Calculated properties

Formula, System, Theory, Remark, Result
"fluorinated alpha-Al₂O₃(0001), 10.2 F/nm²", "ligand transfer F* + Hacac → acac* + HF, which hands acac to a top Al atom (originally bonded to 2 O and 2 F), 1.37 nm² cell", r2SCAN+rVV10, the starting site has a lower form, Bader charge of the reacting Al atom at the transition state 2.62 e; Bader charge of the reacting F atom at the transition state -0.80 e; Bader charge of the reacting H atom at the transition state 0.67 e; Bader charge of the reacting O atom at the transition state -1.31 e
hydroxylated α-cristobalite SiO₂(101) with 4.9 single silanols per nm², "reaction O-AlMe2* + H2O → O-AlMe(OH)* + CH4 (co-reactant's ligand exchange; following O-H* + AlMe3 → O-AlMe2* + CH4; the grafted Al is bonded to one O and one OH of the surface), 1.63 nm² cell", r2SCAN+rVV10, -, Bader charge of the reacting Al atom at the transition state 2.50 e; Bader charge of the reacting C atom at the transition state -0.66 e
clean NiAl (110) facet, "reaction Hf(NMe2)4 → C8H23HfN4* + H* (by C-H scission; Hf(NMe2)4 = tetrakis(dimethylamido)hafnium), 0.92 nm² cell", r2SCAN+rVV10, crowded by its periodic images, Bader charge of the reacting Al atom at the transition state 1.90 e; Bader charge of the reacting C atom at the transition state 0.17 e; Bader charge of the reacting H atom at the transition state -0.22 e
clean AlN(10-10), "reaction SiH4(g) → SiH3* + H* (dissociative adsorption; SiH3 goes to the Al atom and H to the N atom) at two top atoms that surface each other across a trough (bare Al and bare N), 1.23 nm² cell", r2SCAN+rVV10, -, Bader charge of the reacting Al atom at the transition state 2.42 e; Bader charge of the reacting N atom at the transition state -2.27 e; Bader charge of the reacting Si atom at the transition state 2.11 e; Bader charge of the reacting H atom at the transition state -0.24 e